First-principles data

Compound & Space group & System & Method & Remark & Static ε_r & observed \\
\hline
Mg3Zn3S2Te3Se & Cm & uniaxial [010] strain of +2% & GGA-PBEsol & - & 9.6 & - \\
potassium scandium oxide (KScO2) & P6_3/mmc & - & r²SCAN & - & 15.1 & - \\
PbMg4SeTe4 & I4/mmm & pressure: 2 GPa & GGA-PBEsol & doubtful & 28.8 & - \\
disilicon dinitride oxide & Cc & - & r²SCAN+D3(BJ)-ATM & - & 6.4 & Si2N2O (orthorhombic, Cmc21): static permittivity 6.1 (ceramic, sintered with Li2O additive) \\
Mg3CdS3Se & Cm & - & GGA-PBEsol & - & 7.5 & - \\
Mg3PBr3 & Pm & - & GGA-PBEsol & - & 6.5 & - \\
actinium oxide & P-3m1 & - & r²SCAN & - & 24.1 & - \\
Li5PS & P4/mmm & - & GGA-PBEsol & - & 14.5 & - \\